- layered hexagonal aluminum nitride, (0001) facet, film thickness 12.6 Å: DFT-LDA (remark: doubtful: it includes the strain energy of another functional's geometry) surface energy per unit area 1.18 J/m2